At the LDA level, NiSe2 (P63/mmc) (remark: doubtful: it includes the strain energy of another functional's geometry) shows a total energy with respect to the pyrite-type structure of 188.9 meV/atom.